Q: What does PBEsol ΔSCF on r2SCAN+rVV10 geometries give for an O atom (bonded to 3 Pt of the surface) of reacted N2O (split into N2 (on Pt) and O (on Pt)) on uncovered (111) face of platinum (coverage 0.94 per nm²) (remark: not checked against measurements; other products may be lower)?
A: The O 1s BE shift (after adding the work function of the surface without adsorbates, reference: O attached to N in N2O vapor) is -5.67 eV.

Q: What does HSE06 ΔSCF on r2SCAN geometries give for an O atom (neighbours Ga at 1.83 Å (which has 4 O), Ga at 1.84 Å (4 O), Zn at 1.99 Å (4 O)) in amorphous 1:3:6 indium-gallium-zinc oxide (defect-free, quenched sample 7) (remark: not checked against measurements; a learned potential made the glass)?
A: The O 1s core-level binding energy shift relative to the O average in the defect-free film is 0.16 eV.

Q: What does HSE06 ΔSCF give for an O atom (bonded to 4 Hf at 2.18 to 2.23 Å; 3.1 Å from the defect's centre; 2.6 Å into the monoclinic HfO2 from the interface) at an O vacancy (charge 0; 0.8 Å into the monoclinic HfO2 from the interface) in a stack of monoclinic HfO2(001) on amorphous SiO2 (remark: atoms' shifts narrowly missed their lab check; one small model of the interface)?
A: The O 1s CLS vs. the average BE in the defect-free m-HfO2 interior is 0.02 eV.

Task: estimate the r2SCAN ΔSCF on HSE06 geometries result for an O atom (bonded to 1 S at 1.71 Å, 1 Al at 1.84 Å and 1 In at 2.15 Å; bonded to the added S; at the interface) at an O vacancy with added S (charge +2; 0.7 Å into the amorphous InGaZnO4 from the interface) in a stack of a-Al2O3-coated a-InGaZnO4 (remark: atoms' shifts narrowly missed their lab check; one small model of the interface; includes a wider rearrangement of the stack; atoms move off their sites).
Answer: change in the same atom's O 1s binding energy on introducing the defect 2.37 eV

Q: What does HSE06 ΔSCF on r2SCAN geometries give for a vacancy on the yttrium sublattice paired with a zirconium dopant on an yttrium site in cubic yttria (charge -2, on the Y site with 6 O at 2.28 Å and the Y site with 6 O at 2.25 to 2.33 Å, atom: O with 3 Y at 2.13 to 2.24 Å, 2.6 Å from the defect) (remark: such values missed their lab check)?
A: The O 1s core-level binding energy shift from the defect-free crystal is -1.32 eV.

Task: estimate the PBEsol ΔSCF on HSE06 geometries result for an O atom (bonded to 1 Si at 1.62 Å, 1 Ga at 2.16 Å and 1 In at 2.18 Å; bonded to the added Si; 2.5 Å into the amorphous InGa3Zn2O8 from the interface) at Si on Ga's site with added H (charge +2; 1.8 Å into the amorphous InGa3Zn2O8 from the interface) in a stack of a-HfO2-coated a-InGa3Zn2O8 (remark: atoms' shifts narrowly missed their lab check; one small model of the interface; includes a wider rearrangement of the stack).
Answer: change in the same atom's O 1s binding energy on introducing the defect 1.07 eV, initial-state O 1s binding energy shift relative to the same atom in the defect-free structure 0.68 eV and final-state component of the O 1s CLS vs. the same atom in the defect-free cell 0.39 eV

Q: What does PBEsol ΔSCF on r2SCAN geometries give for an O atom (bonded to 1 Ti at 1.95 Å and 3 Hf at 2.03 to 2.70 Å; 2.8 Å from the defect's centre; 1.9 Å into the amorphous HfO2 from the electrode's outer plane) at interstitial N (0.3 Å outside the electrode's outer plane) in a stack of amorphous HfO2 between Ti3AlC(001) electrodes (remark: atoms' shifts narrowly missed their lab check; one small model of the interface; the stack's own moments are left out)?
A: The change in the same atom's O 1s binding energy on introducing the defect is -0.23 eV, the initial-state O 1s binding energy shift relative to the same atom in the defect-free structure is -0.27 eV and the final-state component of the O 1s CLS vs. the same atom in the defect-free cell is 0.04 eV.

Q: What does r2SCAN ΔSCF give for an O atom (neighbours Ga at 1.85 Å (which has 5 O), In at 2.19 Å (3 O), In at 2.27 Å (5 O), In at 2.33 Å (6 O); 2.75 Å from the defect) at an O vacancy holding one H (charge +1; as H on metal; the missing O was bonded to 3 In and 1 Ga; nearest metals In at 2.5 Å, In at 2.5 Å, In at 2.7 Å, Ga at 2.7 Å and In at 3.0 Å) in In-Ga-O in the amorphous phase (In:Ga at. ratio 1:1) (remark: not checked against measurements; a learned potential made the glass; includes a lasting rearrangement of the glass; without the cell's charged background, about 0.2 eV higher per unit of positive charge)?
A: The O 1s core-level binding energy shift relative to the O average in the defect-free film is 0.41 eV.

Task: estimate the r2SCAN ΔSCF result for an O atom (neighbours Ga at 1.84 Å (which has 4 O), Zn at 1.87 Å (4 O), In at 2.19 Å (6 O); 2.65 Å from the defect) at an O vacancy (charge +2; the missing O was bonded to 2 In and 1 Zn; nearest metals In at 2.3 Å, In at 2.5 Å, Zn at 2.8 Å, Ga at 2.9 Å and Ga at 3.0 Å) in amorphous In-Ga-Zn oxide (In:Ga:Zn = 2:1:3) (remark: not checked against measurements; a learned potential made the glass; without the cell's charged background, about 0.2 eV higher per unit of positive charge).
Answer: O 1s core-level binding energy shift relative to the O average in the defect-free film 0.35 eV

Task: estimate the PBEsol ΔSCF on HSE06 geometries result for an O atom (bonded to 4 Hf at 2.10 to 2.17 Å; 3.4 Å from the defect's centre; 5.7 Å into the amorphous HfO2 from the interface) at interstitial H (charge +1; 5.6 Å into the amorphous HfO2 from the interface) in a stack of amorphous HfO2 on amorphous In3GaZn2O8 (remark: atoms' shifts narrowly missed their lab check; one small model of the interface).
Answer: O 1s core-level shift with respect to the mean binding energy in the interior of a-HfO2 without the defect 0.59 eV, oxygen 1s chemical shift excluding final-state screening, referred to the average photoemission line inside the amorphous HfO2 film without the defect 0.48 eV and final-state shift ΔE_FS(O 1s) vs. the mean line inside a-HfO2 without the defect 0.11 eV

Task: estimate the PBEsol ΔSCF on r2SCAN geometries result for a nickel dopant on a titanium site in anatase titanium dioxide (charge 0, atom: O with 1 Ni at 1.87 Å and 2 Ti at 1.94 Å, 1.9 Å from the defect) (remark: such values missed their lab check; metastable, as the same atoms form a lower defect).
Answer: O 1s core-level binding energy shift from the defect-free crystal 0.12 eV

Task: estimate the LAK ΔSCF on r2SCAN geometries result for a hydroxyl's O at interstitial H (charge +1) in Ga-Zn-O in the amorphous phase (Ga:Zn at. ratio 1:2) (remark: a learned potential made the glass; without the cell's charged background, about 0.2 eV higher per unit of positive charge; most sites include a lasting rearrangement of the glass).
Answer: average O 1s binding energy shift of the 9 O atoms coordinated by 3 Zn, with respect to the O average in the defect-free film 1.57 eV

Task: estimate the PBEsol ΔSCF on r2SCAN+rVV10 geometries result for an O atom (in CO; bonded to C; O-C 1.15 Å) of reacted Cr(CO)6 (split into C4CrO4 (on Rh) and 2 × CO (on Rh)) on uncovered (111) face of rhodium (coverage 1.01 per nm²) (remark: not checked against measurements; other products may be lower).
Answer: O 1s BE shift (after adding the work function of the surface without adsorbates, reference: O attached to C in Cr(CO)6 vapor) -2.58 eV

Task: estimate the HSE06 ΔSCF on r2SCAN+rVV10 geometries result for an O atom (in C2H4O; bonded to C, and to Si of the surface) of reacted MeCHO (turned into C3H7O (with CH3 from the slab, on Si)) on amorphous SiO2 terminated with 2.1 OSiMe3 and 2.1 OH per nm² (coverage 0.69 per nm²) (remark: not checked against measurements; one small patch, and a learned potential made the glass; the surface is metastable, as it has a lower form; other products may be lower).
Answer: core-level O 1s binding-energy shift (relative to O bonded to C in gaseous MeCHO) -1.91 eV

Q: What does PBEsol ΔSCF on HSE06 geometries give for an O atom (bonded to 2 Si at 1.61 Å with an angle of 146°; 3.5 Å from the defect's centre; 5.0 Å into the amorphous SiO2 from the interface) at an O vacancy (charge 0; 3.4 Å into the amorphous SiO2 from the interface) in a stack of SiO2/strained-Si0.75Ge0.25(110) (in-plane lattice constant of Si) (remark: atoms' shifts narrowly missed their lab check; one small model of the interface)?
A: The change in the same atom's O 1s binding energy on introducing the defect is -0.10 eV, the initial-state O 1s binding energy shift relative to the same atom in the defect-free structure is -0.10 eV and the final-state component of the O 1s CLS vs. the same atom in the defect-free cell is 0.00 eV.

Q: What does r2SCAN ΔSCF on r2SCAN+rVV10 geometries give for an O atom (in HO2; bonded to H and O; donating an H bond to N) of reacted O2 (turned into HO2 (with H from the slab, on Si)) on β-Si3N4(0001) with 6.0 Si-H and 6.0 NH per nm² (coverage 0.67 per nm²) (remark: not checked against measurements; other products may be lower; less sure, as electrons probably drifted into a level that the hole pulls down)?
A: The O 1s binding energy shift relative to O bonded to 2 H in gas-phase H2O is -2.51 eV and the final-state term of ΔBE(O 1s) vs. gas-phase H2O (reference O bonded to 2 H) is -3.33 eV.

Q: What does HSE06 ΔSCF on r2SCAN+rVV10 geometries give for an O atom (bonded to Ru, and to 2 In of the surface) of intact adsorbed RuO4 on pristine In0.5Ga0.5As (110) facet (coverage 0.69 per nm²) (remark: not checked against measurements; the alloy is an ordered stand-in; a bond of the surface opens; less sure, as electrons probably drifted into a level that the hole pulls down)?
A: The O 1s XPS chemical shift referenced to the O atom bonded to Ru in the free RuO4 molecule is -4.66 eV.

Q: What does HSE06 ΔSCF give for an O atom (bonded to 2 Si at 1.61 to 1.75 Å with an angle of 127°; 2.6 Å from the defect's centre; 0.8 Å into the amorphous SiO2 from the interface at the Si face (0001) of 4H-SiC) at a C vacancy (charge -2; 1.3 Å into the 4H-SiC from the interface at the Si face (0001) of 4H-SiC) in a stack of SiO2 on the polar faces of 4H-SiC (remark: atoms' shifts narrowly missed their lab check; one small model of the interface)?
A: The change in the same atom's O 1s binding energy on introducing the defect is -2.13 eV.

Task: estimate the LAK ΔSCF on r2SCAN geometries result for the O atom (of those within 4 Å) whose 1s level changes most at interstitial H (charge -1) in amorphous 1:4:1 indium-gallium-zinc oxide (remark: not checked against measurements; a learned potential made the glass; without the cell's charged background, about 0.2 eV higher per unit of positive charge; some sites include a lasting rearrangement of the glass; most sites probably have a lower form).
Answer: mean O 1s binding-energy shift of the 4 sites coordinated by 1 In and 2 Ga, referenced to the mean for O in the defect-free film -0.53 eV and average O 1s chemical shift for oxygen bonded to 1 In, 2 Ga and 1 Zn (4 sites, relative to the mean oxygen binding energy in the defect-free film) -0.24 eV

Q: What does r2SCAN ΔSCF give for an O atom (neighbours Zn at 2.01 Å (which has 4 O), In at 2.10 Å (4 O), In at 2.23 Å (5 O), In at 2.28 Å (6 O)) in amorphous 2:1:2 indium-gallium-zinc oxide (defect-free, quenched sample 6) (remark: not checked against measurements; a learned potential made the glass)?
A: The O 1s core-level binding energy shift relative to the O average in the defect-free film is 0.23 eV.

Q: What does r2SCAN ΔSCF give for an added O atom (bonded to 6 Ti at 2.17 to 2.21 Å; 4.2 Å into the electrode from the electrode's outer plane) at O on N's site (4.2 Å into the electrode from the electrode's outer plane) in a stack of TiN(001)/amorphous HfO2/TiN(001) (remark: atoms' shifts narrowly missed their lab check; one small model of the interface; the stack has a lower, rebuilt form; the shift's zero is unsure by a few tenths of an eV; includes this model's interface dipole)?
A: The O 1s core-level shift relative to the mean binding energy 3 to 5.5 Å from the metal in defect-free amorphous HfO2 is 0.02 eV.

Q: What does PBEsol ΔSCF on HSE06 geometries give for an O atom (bonded to 1 Ge at 1.77 Å and 2 Hf at 2.24 to 2.40 Å; 3.7 Å from the defect's centre; 0.8 Å into the amorphous HfO2 from the interface) at a Ge dangling bond (backed by three Ge) with added F (charge 0; at the interface) in a stack of Ge(001) with an overlayer of HfO2 (remark: atoms' shifts narrowly missed their lab check; one small model of the interface)?
A: The O 1s core-level shift with respect to the mean binding energy in the interior of a-HfO2 without the defect is 0.59 eV, the oxygen 1s chemical shift excluding final-state screening, referred to the average photoemission line inside the amorphous HfO2 film without the defect is 1.03 eV and the final-state shift ΔE_FS(O 1s) vs. the mean line inside a-HfO2 without the defect is -0.44 eV.

Q: What does HSE06 ΔSCF give for an O atom (bonded to 2 Si at 1.59 to 1.67 Å with an angle of 138°; 1.6 Å from the defect's centre; 0.1 Å into the Si from the Si/SiO2 interface at the channel's lower face) at a Si dangling bond (backed by two Si and one O) (charge +1; 1.0 Å into the Si from the Si/SiO2 interface at the channel's lower face) in a stack of Hf0.5Zr0.5O2/SiO2 on Si(001) (remark: atoms' shifts narrowly missed their lab check; one small model of the interface)?
A: The change in the same atom's O 1s binding energy on introducing the defect is 0.72 eV.

Q: What does PBEsol ΔSCF on HSE06 geometries give for an O atom (bonded to 3 Zr at 2.06 to 2.13 Å; 2.6 Å from the defect's centre; 2.1 Å into the amorphous ZrO2 from the interface) at interstitial H (charge -1; 0.4 Å into the amorphous SiO2 from the interface) in a stack of amorphous ZrO2 on amorphous SiO2 (remark: atoms' shifts narrowly missed their lab check; one small model of the interface; includes a wider rearrangement of the stack)?
A: The O 1s core-level shift with respect to the mean binding energy in the interior of a-ZrO2 without the defect is 0.05 eV, the oxygen 1s chemical shift excluding final-state screening, referred to the average photoemission line inside the amorphous ZrO2 film without the defect is -0.01 eV and the final-state shift ΔE_FS(O 1s) vs. the mean line inside a-ZrO2 without the defect is 0.06 eV.

Task: estimate the HSE06 ΔSCF on r2SCAN geometries result for a zirconium dopant on a lanthanum site paired with a nitrogen dopant on an oxygen site in hexagonal lanthana (charge -2, on the O site with 6 La at 2.73 Å, atom: O with 3 La at 2.40 to 2.56 Å and 1 Zr at 2.41 Å, 2.4 Å from the defect) (remark: such values missed their lab check).
Answer: O 1s XPS chemical shift vs. the equivalent site in the defect-free crystal -0.51 eV and O 1s XPS chemical shift vs. the mean of all oxygen sites in the defect-free crystal -0.38 eV

Task: estimate the LAK ΔSCF on r2SCAN geometries result for an O atom (neighbours Zn at 1.95 Å (which has 4 O), Zn at 1.98 Å (3 O), In at 2.08 Å (5 O), Zn at 2.23 Å (5 O); 2.74 Å from the defect) at an O vacancy with one H 4.2 Å away (charge -1; as H on metal; the missing O was bonded to 2 In, 1 Ga and 1 Zn; the metals nearest to the vacant site are In at 1.6 Å, In at 2.0 Å, Zn at 2.2 Å, Ga at 3.3 Å and Ga at 3.4 Å) in InGaZnO4 in the amorphous state (remark: not checked against measurements; a learned potential made the glass; metals trap two of the electrons, and in HSE06 such forms are almost never as stable as charge +1; without the cell's charged background, about 0.2 eV higher per unit of positive charge).
Answer: O 1s core-level binding energy shift relative to the O average in the defect-free film -0.35 eV

Task: estimate the r2SCAN ΔSCF on r2SCAN+rVV10 geometries result for an O atom (bonded to H and C; donating an H bond to O) of intact adsorbed acetic acid on (001)-oriented monoclinic HfO2 after surface hydroxylation (7.6 × 10¹⁴ OH/cm² in bridging sites) (coverage 0.95 per nm²) (remark: not checked against measurements; at best metastable, as a reacted form is lower).
Answer: O 1s core-level shift (CLS) from the O with H and C as bonded neighbors in an isolated AcOH molecule -1.19 eV, O 1s initial-state CLS relative to the O bonded to H and C in the free AcOH molecule 0.43 eV and core-hole screening contribution to the O 1s binding-energy shift relative to O bonded to H and C in gaseous AcOH -1.62 eV

Task: estimate the HSE06 ΔSCF on r2SCAN geometries result for an O atom (neighbours Zn at 1.91 Å (which has 3 O), Ga at 1.92 Å (4 O), In at 2.22 Å (6 O), Zn at 2.30 Å (3 O); 2.72 Å from the defect) at an O vacancy holding one H (charge -1; as H on metal; the missing O was bonded to 1 In and 3 Zn; nearest metals Zn at 1.7 Å, In at 1.8 Å, Zn at 2.2 Å, Zn at 2.5 Å and Zn at 3.5 Å) in amorphous 1:1:2 indium-gallium-zinc oxide (remark: not checked against measurements; a learned potential made the glass; it may ionize in a larger cell; metals trap two of the electrons, and in HSE06 such forms are almost never as stable as charge +1; without the cell's charged background, about 0.2 eV higher per unit of positive charge).
Answer: O 1s core-level binding energy shift relative to the O average in the defect-free film 0.26 eV

Task: estimate the LAK ΔSCF on r2SCAN geometries result for an O atom (neighbours Ga at 1.80 Å (which has 3 O), Ga at 1.83 Å (4 O), Ga at 2.17 Å (5 O); 2.6 Å from the defect) at an O vacancy holding two H (charge 0; as two H on metals; the missing O was bonded to 3 Ga; nearest metals Ga at 1.8 Å, Ga at 1.9 Å, Ga at 2.0 Å, Ga at 2.8 Å and Ga at 3.2 Å) in Ga2O3 in the amorphous state (remark: not checked against measurements; a learned potential made the glass).
Answer: O 1s core-level binding energy shift relative to the O average in the defect-free film -0.25 eV

Task: estimate the HSE06 ΔSCF on r2SCAN geometries result for an O atom (of a hydroxyl; neighbours Ga at 1.94 Å (which has 5 O), Ga at 2.02 Å (5 O); H at 0.974 Å; 0.97 Å from the defect) at interstitial H (charge +1; as a hydroxyl; nearest metals Ga at 2.4 Å, Ga at 2.5 Å, Ga at 2.9 Å, In at 3.0 Å and Ga at 3.1 Å) in In-Ga-O in the amorphous phase (In:Ga at. ratio 1:5) (remark: a learned potential made the glass; includes a lasting rearrangement of the glass; without the cell's charged background, about 0.2 eV higher per unit of positive charge).
Answer: O 1s core-level binding energy shift relative to the O average in the defect-free film 1.20 eV

Q: What does HSE06 ΔSCF give for an O atom (bonded to 2 Si at 1.64 to 1.65 Å with an angle of 153°; 3.9 Å from the defect's centre; 0.3 Å into the Si from the interface) at a Si dangling bond (backed by three Si, a model of the Pb1 centre) with added S (charge 0; spin moment 1 μB; 0.3 Å into the Si from the interface) in a stack of Si(001) with an overlayer of SiO2 (remark: atoms' shifts narrowly missed their lab check; one small model of the interface; the mean of any spin-split line)?
A: The change in the same atom's O 1s binding energy on introducing the defect is -0.08 eV.

Q: What does r2SCAN ΔSCF give for the O atom (of those within 4 Å) whose 1s level changes most at an O vacancy (charge 0) in amorphous 1:3:2 indium-gallium-zinc oxide (remark: not checked against measurements; a learned potential made the glass; some sites include a lasting rearrangement of the glass)?
A: The average O 1s chemical shift for oxygen bonded to 1 In, 2 Ga and 1 Zn (4 sites, relative to the mean oxygen binding energy in the defect-free film) is 0.45 eV and the average O 1s chemical shift for oxygen bonded to 1 In, 1 Ga and 1 Zn (3 sites, relative to the mean oxygen binding energy in the defect-free film) is -0.26 eV.